Simulation summary

According to DFT (LDA), the (11-20) surface plane of Ru7Co (#187) (slab thickness = 6.7 Å) (remark: doubtful: it includes the strain energy of another functional's geometry) has a surface energy γ of 4.03 J/m^2.
According to r²SCAN+D3(BJ), the (100) surface plane of ScGeTaO6 (#102) (slab thickness = 4.6 Å) has a surface energy γ of 1.32 J/m^2.